DFT results

ThCr2Si2-type TbFe₂Ge₂ (#139) / HSE06 / calculated band gap 0.00 eV
Sc4CBiPb (Cmcm) / HISS+SOC / calculated band gap 0.00 eV
indium(I) selenide (In₂Se), (001) surface slab, ≈9 Å thick, In → Tl substitution at the outermost In sites / WC / calculated band gap 0.00 eV
Ag₆BiSbS₄Se₄ (#1) / sX-LDA (remark: doubtful: the gap is so narrow that the bands may be crossed or inverted) / calculated band gap 0.10 eV
K₂CoF₆ (#225) / HSE06 (remark: doubtful: the run may have ended in a false, metastable or unconverged electronic or spin state) / calculated band gap 1.92 eV
TiNb₄ (1 1 0) (#12), 13.0 Å thick film / HSE06 / calculated band gap 0.00 eV
ordered Mo₀.₅W₀.₅Pt₂Si₃ (#6) / PBEsol / calculated band gap 0.00 eV
MgZnGeO4 (Cm) / r2SCAN / calculated band gap 2.04 eV
LaAgO (P4/nmm), (100) surface, 8.0 Å film / PBEsol / calculated band gap 0.23 eV
Ag2TeS (Cmc21), (100) surface, 8.9 Å film / HSE06 / calculated band gap 1.61 eV
FePd₃Cu (#63) / HISS / calculated band gap 0.00 eV
MnAg₃S₄ (1 0 0) (#121), 5.6 Å thick film / HSE12s / calculated band gap 0.41 eV
ScLiHfSe₄ (#74) / HSE06 / calculated band gap 1.61 eV
Ca₂Ir₂InSn₃ (0 1 0) (#8), 4.3 Å thick film / HSE12s / calculated band gap 0.00 eV
ordered AlTeBr₀.₅I₀.₅ (#1) / evGW0@r2SCAN / calculated band gap 3.69 eV
AlAsS₄ (#82) / M05 / calculated band gap 3.72 eV
Ag₈Ga (1 1 0) (#139), 12.1 Å thick film / HSE06 / calculated band gap 0.00 eV
MgSn₅Te₆ (#12) / HSE06 / calculated band gap 0.49 eV
SnPtO4 (Cmmm), (100) surface, 9.8 Å film / PBEsol / calculated band gap 0.00 eV
ordered Sn₀.₂₅Ge₀.₇₅Se₀.₇₅Te₀.₂₅ (112̄0) (#160), 4.0 Å thick film / PBEsol / calculated band gap 0.83 eV
Ti₄CuAl₃ (#160) / PBEsol / calculated band gap 0.00 eV
SrHgO₂, (112̄0) surface slab, thickness: approx. 12 Å / PBEsol+D3(BJ) / calculated band gap 2.09 eV
PbSn₂Te₃ (0 1 0) (#71), 6.3 Å thick film / HISS+SOC / calculated band gap 0.81 eV
beta-CsBiS₂ (0 0 1), 3.6 Å thick film / HSE06 / calculated band gap 2.92 eV; vs lab value: bulk CsBiS2 (β, CsSbS2 type, P21/c): band gap 1.43 eV
ruthenium monoboride (RuB) (#109) / rev-vdW-DF2 / calculated band gap 0.00 eV
Au₅Ag₆Ga (#71) / HSE06 / calculated band gap 0.00 eV
Zr₄NbC₄, (001) surface slab, ~9 Å thick, indexed on the ordered crystal's axes, outermost C replaced by Ge / PBEsol / calculated band gap 0.00 eV
vanadium monosulfide (VS) (#187) / PBEsol / calculated band gap 0.00 eV
ZrTiSi (0 0 1) (#139), 7.3 Å thick film / LDA / calculated band gap 0.00 eV
TiNb₂ (0 0 1) (#63), 7.1 Å thick film / r2SCAN / calculated band gap 0.00 eV
GeSbSe (#12), 2D sheet, 1L nanosheet / HSE06+D3 / calculated band gap 0.94 eV
Sc₃SnO (#127) / r2SCAN+rVV10 / calculated band gap 0.00 eV